First-principles data

rev-vdW-DF2 run on Cd2HgSeTe2 in P3m1, Sb substituting for Se (site 1 of 2), 1 in 6 finished: calculated energy separation between the highest filled and lowest empty states = 0.000 eV
DFT-HSE06 run on ZrPdSi in Pnma, Zr-site vanadium, 1 of 8 replaced finished: calculated energy separation between the highest filled and lowest empty states = 0.000 eV, net spin magnetisation per cell = 1 μ_B, largest on-site spin moment = 2.042 μ_B
B3LYP run on pyrite-type PbO2, Pb-site Zn, 1 of 8 replaced (remark: doubtful: the moment doesn't fit the electron count, so bands are partly filled on this k-mesh) finished: calculated energy separation between the highest filled and lowest empty states = 0.000 eV, net spin magnetisation per cell = 2.25 μ_B, largest on-site spin moment = 0.361 μ_B
r2SCAN+SOC run on Sn3Ge2Si7 in P3m1, Si-site Al (site 7 of 7), 1 of 21 replaced finished: calculated energy separation between the highest filled and lowest empty states = 0.000 eV
r2SCAN+D3(BJ) run on chalcopyrite MgGeP2, Mg-site Hf, 1 of 8 replaced finished: calculated energy separation between the highest filled and lowest empty states = 0.000 eV
sX-LDA run on SnPt3S4Se4 in P3m1, neutral Se vacancy (site 2 of 4), supercell of 36 atoms finished: calculated energy separation between the highest filled and lowest empty states = 0.140 eV
DFT (LDA) run on MgZn4S3Te2 in R3m finished: calculated energy separation between the highest filled and lowest empty states = 0.089 eV
DFT-HSE06 run on K3YV2O8 in P-3m1, Cl substituting for O (2-fold site), 4.17% Cl finished: calculated energy separation between the highest filled and lowest empty states = 2.923 eV, net spin magnetisation per cell = 1 μ_B, largest on-site spin moment = 0.911 μ_B
DFT-HSE06 run on SrCuW2O8 in P-1 finished: calculated energy separation between the highest filled and lowest empty states = 3.130 eV, largest on-site spin moment = 0.766 μ_B
DFT-r2SCAN run on thortveitite-type Sc2Ge2O7, Sc-site Er, 1 of 6 replaced finished: calculated energy separation between the highest filled and lowest empty states = 3.303 eV
AM05 run on Sn3Si5C2Ge6 in P1, Sn-site Ga (next to 1 C), 1 of 6 replaced finished: calculated energy separation between the highest filled and lowest empty states = 0.000 eV
PBEsol+D3 run on rhombohedral In2O3, O-site P, 1 of 18 replaced finished: calculated energy separation between the highest filled and lowest empty states = 0.000 eV
rVV10 run on InSb2Se3 in P-3m1, Sb-site As (3-fold site), 1 of 12 replaced finished: calculated energy separation between the highest filled and lowest empty states = 0.000 eV
DFT (LDA) run on Ga3P2As in C222, neutral P vacancy (site 2 of 3), supercell of 24 atoms finished: calculated energy separation between the highest filled and lowest empty states = 0.000 eV
RS-DDH run on Rb2Zn3O4 in C2/c, neutral Rb vacancy, supercell of 36 atoms finished: calculated energy separation between the highest filled and lowest empty states = 0.000 eV, net spin magnetisation per cell = 1 μ_B, largest on-site spin moment = 0.146 μ_B
DFT-HSE06 run on Cu2GaAlSe4 in I-42m, Br substituting for Se, 1 in 16 finished: calculated energy separation between the highest filled and lowest empty states = 0.000 eV